First-principles data

Al2Te2O5(TeO3)2 in P1 by HSE06 => static εr 7.6